Computed values

Formula, Space group, Theory, Remark, Result
Al₅Mo, "R3̄c, no. 167", PBEsol + defect scattering theory, not checked against measurements, "residual resistivity per at.% of excess Al (dilute limit, with Al on Mo's site as the compensating defect) 67.5 μΩ cm"
Al3Ni, Pnma, RPBE + defect scattering theory, not checked against measurements, "residual resistivity per at.% of excess Al (dilute limit, with Ni vacancy as the compensating defect) 16.7 μΩ cm; residual resistivity per at.% of excess Ni (dilute limit, with Ni on Al's site as the compensating defect, at the 8d Al site) 20.5 μΩ cm"
PtAl2, Fm-3m, r²SCAN + defect scattering theory, not checked against measurements, "residual resistivity per at.% of excess Al (dilute limit, with interstitial Al as the compensating defect) 8.91 μΩ cm"
Al3Sc, Pm-3m, RPBE + defect scattering theory, not checked against measurements, "residual resistivity per at.% of excess Al (dilute limit, with Sc vacancy as the compensating defect) 16.9 μΩ cm"
Pt2Al3, P-3m1, RPBE + defect scattering theory, not checked against measurements, "residual resistivity per at.% of excess Al (dilute limit, with interstitial Al as the compensating defect) 11.8 μΩ cm; residual resistivity per at.% of excess Al (dilute limit, with Al on Pt's site as the compensating defect) 8.84 μΩ cm"